crystal & space group & system & theory & remark & result \\
\hline
K adatom on free-standing 1H-MoS$_2$ monolayer with a MoS_6 vacancy, one Mo removed with all six nearest S & - & adatom binding site, substrate supercell of 74 atoms & HSE06+rVV10 on r2SCAN+rVV10 geometries & - & ε$_{HOMO}$ relative to E$_{vac}$ on the atom's side -5.55 eV; energy of the lowest unoccupied state referenced to the atom-side vacuum level -4.80 eV \\
loss of one N atom from adsorbed CH$_3$N to the Al/Sc-terminated Al$_3$Sc(111) surface, leaving CH$_3$* and N* & - & - & optB88-vdW//rev-vdW-DF2 & the same calculation in rev-vdW-DF2 missed its lab check & activation energy from the adsorbed reactant 1.83 eV \\
amorphous SiO$_2$ slab bearing 4.1 OH per square nanometer of surface & - & band of the torsion of OH bonded to Si (one mode per cell) at the reacting site before the step O-H* + O-SiMe2(NMe2)* → (O)2SiMe2* + HNMe2 (earlier: SiMe2(NMe2)2 binds at O-H and loses NMe2 as HNMe2), lateral cell size 1.5 nm² & GGA-PBEsol & such values missed their lab check in r2SCAN+rVV10; one small patch, and a learned potential made the glass & harmonic wavenumber 919 cm⁻¹ \\
Ir(111), with a quarter layer of O in fcc hollows (2×2) & - & reaction Pt(MeCp)Me3 → C9H15Pt* + H* (dissociative adsorption), 1.02 nm² slab cell & RPBE//r2SCAN+rVV10 & r2SCAN+rVV10 missed its lab check on barriers & forward reaction barrier from the adsorbed state 0.83 eV; energy of the transition state above the separated reactants 1.09 eV; reverse barrier 0.30 eV; overall barrier height, largest energy difference between any state and a later, higher one 1.09 eV \\
pristine Cu(111) & - & O atom (in NO; bonded to N) of reacted FNO (split into F (on Cu) and NO (on Cu)), adsorption density 1.14 nm⁻² & r2SCAN on r2SCAN+rVV10 geometries & other products may be lower & ground-state partial charge on O from Bader analysis -0.41 e; Bader atomic charge q(O) in the core-hole final state, hole charge counted -0.46 e; change in adsorbate Bader electron population from the ground state to the core-hole state (overestimates electron transfer) 1.09 \\
interstitial O in amorphous InGaZnO4 (cooled at 3 K/ps) & - & charge 0, as a peroxide ion, with O bonded to Ga at 2.06 Å, In at 2.37 Å, In at 2.44 Å, and O bonded to Ga at 1.86 Å, In at 2.44 Å & r²SCAN & a learned potential made the glass & d(O–O) 1.492 angstrom; highest harmonic wavenumber of the defect with the host atoms frozen 882 cm⁻¹; mean QTAIM charge of those O atoms -0.73 e \\
a-InGaO (In:Ga = 1:1) & - & 12 O atoms (those within 4 Å of the defect) at interstitial H (charge -1; as H on metal; nearest metals Ga at 1.5 Å, In at 1.9 Å, In at 3.1 Å, Ga at 3.2 Å and Ga at 3.2 Å) & r²SCAN & not checked against measurements; a learned potential made the glass; usually not the lowest form at this charge; without the cell's charged background, about 0.2 eV higher per unit of positive charge & initial-state contribution to the mean oxygen 1s binding-energy shift from the same atoms in the absence of the defect -0.30 eV \\
one tungsten atom incorporated in gamma-phase TiAl at the aluminum lattice site 2.7 Å below the (110) surface terminated by aluminum & - & (hkl) based on the 4-atom cell & r2SCAN+rVV10 on rescaled rev-vdW-DF2 geometries & the same calculation in rev-vdW-DF2 missed its lab check on pure metals; the slab may have a lower magnetic state & ΔE$_{sub}$ (W from W(s), Al to Al(s)) 1.18 eV; segregation energy E$_{seg}$ with respect to the same type of site at a depth of 5.5 Å (negative if this site is favoured) 0.08 eV \\
adsorbate-free m-HfO$_2$(-111) & - & etch step *Hf + *OH + HF(g) → *Hf-F + H2O(g) (HF turning OH into H2O; once the site has reacted with 1 HF), lateral cell area of 1.31 nm² & RPBE//r2SCAN+rVV10 & not checked against measurements & binding energy of the reactant on the surface before reaction (negative if bound) -0.28 eV; reaction energy at infinite separation of both reactants and products -0.35 eV; reaction energy from the separated reactants to the adsorbed products, before desorption -0.55 eV; energy change on desorption of the gaseous product 0.20 eV \\
organosilicate glass (SiCOH) with CH2 as a quarter of its bridges (modelled as Si32C16O48H32) & - & one CO2 molecule, at one cell's bottleneck, in a ring of 8 Si, 2 C and 6 O atoms, centred 2.06 Å from the nearest atom of the undisturbed glass, closest contact C to H 2.25 Å & r2SCAN+rVV10 & not checked against measurements; the glass is a bond-switching model & gas permeation barrier, taken as the maximum insertion energy along the easiest path through the glass with respect to the free gas 0.52 eV; diffusion barrier (highest point on the lowest-barrier path through the glass, relative to the lowest-energy site) 0.99 eV; ΔE$_{ZPE}$ for the barrier to permeation 0.04 eV \\
bare Ru(0001) & - & C atom (in C14H16Ru; bonded to 2 C and Ru, and to 2 Ru of the surface) of reacted Ru(EtCp)2 (split into C14H16Ru (on Ru) and 2 × H (on Ru)), coverage 0.99 per nm² & PBEsol ΔSCF on r2SCAN+rVV10 geometries & not checked against measurements; other products may be lower & C 1s binding energy shift relative to C bonded to H, 2 C and Ru in gas-phase Ru(EtCp)2 (1.43, 1.43 and 2.18 Å from its heavy neighbors), with the adsorbate-free surface's work function added -0.34 eV \\
beta-trisilicon tetranitride & #176 & silicon-site silver (Ag$_{Si}$) & r²SCAN & the spin is unsure & number of unpaired electrons (q = +1) 2; number of unpaired electrons (q = -2) 1; number of unpaired electrons (q = -3) 0.0; Ag local moment for q = +1 (PAW sphere) 0.20 μ_B; Ag local moment for q = -2 (PAW sphere) 0.36 μ_B \\
bare W(110) surface & - & inhibitor layer of butylsilane (bound by SiH3(nBu) → SiC4H11* + ½ H2), lateral cell area: 1.48 nm² & RPBE//r2SCAN+rVV10 & r2SCAN+rVV10 missed its lab check on layers' densities and losses; a denser layer of further products may form & reaction energy per added molecule from 4 to 4.7 per nm² 0.27 eV \\
molybdenum (Mo) & #229 & cleavage on the (110) plane, cut across the 2.23 Å interlayer gap & RPBE on rescaled r2SCAN geometries & not checked against measurements & Griffith work of fracture after relaxation in a 1×1 in-plane cell (both fracture surfaces together) 5.25 J/m²; rigid W$_{sep}$ (both faces together, unrelaxed) 5.42 J/m²; peak cohesive stress in unrelaxed cleavage, approximated by the stress at r2SCAN's peak-stress opening 35.0 GPa \\
[CrO$_3$(OH)]⁻ + HF = [CrO$_3$F]⁻ + H$_2$O (aqueous) & - & - & ωB97M-V/C-PCM//B3LYP-D4 with no outer waters & not checked against measurements, and ωB97M-V/SMD's mean absolute error on binding constants is 8.1 log units & log_10 K (25 °C) 5.9 \\
cobalt metal (Co) & #194 & free-standing 0.43 nm thick (10-10) film, 4 atomic layers thick, Co termination on both sides, each cut 0.71 Å above the adjacent plane, at 300 K, current ∥ [1-210], atomic-sphere projection & GGA-PBEsol & - & fraction of the ballistic conductance carried by layer 1 from the top 28.3 %; fraction of the ballistic conductance carried by layer 2 from the top 21.7 % \\
amorphous In-Ga-Zn oxide (In:Ga:Zn = 10:1:1) & - & In atom (bonded to 5 O at 2.10 to 2.19 Å), defect-free, quenched sample 3 & r²SCAN & such values missed their lab check, which had only other elements; a learned potential made the glass & ¹¹⁵In NMR quadrupolar coupling parameter C_Q 88 MHz; EFG tensor asymmetry 0.49 \\
amorphous InGaZnO_x (In/Ga/Zn molar ratio 2/1/1) & - & O atom (bonded to 2 In and 1 Ga; 3.01 Å from the defect) at an O vacancy (charge 0; the missing O was bonded to 2 In and 2 Zn; nearest metals Zn at 1.6 Å, Zn at 1.9 Å, In at 2.1 Å, In at 2.5 Å and Ga at 3.4 Å) & r²SCAN & such values missed their lab check; a learned potential made the glass & NQCC C_Q for ¹⁷O 4.65 MHz; EFG tensor asymmetry 0.45 \\
c-elemental silicon & - & substitutional silver impurity (Ag$_{Si}$), defects of charge +1, ignoring scattering from mobile carriers & HSE06 (partly with r2SCAN force constants) + T-matrix and Boltzmann transport & the same calculation in r2SCAN missed its lab check on dopants that give free carriers; may not be converged in the phonon mesh; rough, as it's largely extrapolated to long waves; rough, as its electronic state depends on the k-points; rough, as an atom is too loosely held to be harmonic; the force constants are rough & κ$_{ph}$ (T = 300 K, n$_{def}$ = 1 × 10²¹ cm⁻³) 9.28 W/(m K) \\
dissociation of adsorbed SiI$_3$OCH(CH$_3$)$_2$ into SiI$_2$OCH(CH$_3$)$_2$* and I* on Si-terminated C54 TiSi$_2$(111) & - & - & harmonic transition-state theory on RPBE//rev-vdW-DF2 & the reactant is unbound in this method, so this means little & log10 k$_f$(200 °C) in s⁻¹ 8.8; log10 k$_f$(300 °C) in s⁻¹ 9.5; log10 k$_f$(400 °C) in s⁻¹ 9.9 \\
CaMgSi$_2$O$_6$, amorphous phase & - & - & r2SCAN+rVV10 & a learned potential made the glass & ρ 2.88 g/cm3 \\
fifth transition state in the aqueous cleavage of the Ge-O bond of Ge(OH)F2-OGe(OH)3 (a cluster model of GeO2) by HF & - & 3 further explicit waters, etchant at 1 mol/L, associative path; at this point: Ge-O breaks & ωB97M-V/SMD//B3LYP-D4 & - & Ge-O Wiberg bond order (bond to the leaving group) 0.09; intrinsic atomic orbital (IAO) charge on the Ge center 1.84 e; partial charge on the leaving oxygen from intrinsic atomic orbital analysis -0.83 e \\
AuCu3-type LuPd$_3$ & - & structure optimized with r2SCAN & r2SCAN + Boltzmann transport with a constant relaxation time & this method missed its lab check on Hall coefficients for a constant mean free path & initial slope dρ_H/dB of the ordinary Hall resistivity at 295 K (negative if electron-like) 1.23 ×10⁻¹⁰ m³/C \\
amorphous Al2O3 with 7.2 OH per nm² & - & bis(tert-butylimido)bis(dimethylamido)molybdenum adsorbed on a full inhibitor layer of butylphosphonic acid (bound by BuPO3H2 + OH* → PC4H10O3* + H2O; 5.4 per nm²), less one molecule per cell,, 1.11 nm² cell, gas at 10 Pa & transition-state theory on HSE06-D3(BJ)//r2SCAN+rVV10 & not checked against measurements; crowded by its periodic images; one patch of a glass that a learned potential made; the reference layer relaxed to a lower form; the slab has a lower form; with estimated vibrations & base-10 logarithm of the equilibrium fractional coverage of the intact adsorbate at 250 °C, without reactions -8.2 \\